Simulation summary

At the GAM level, Li2HPS4 in P1 shows a conduction-band effective mass of 1.27 m_0. According to LAK, HfZr₂S₂Se₄ in P3m1 has a conduction-band effective mass of 0.59 m_0.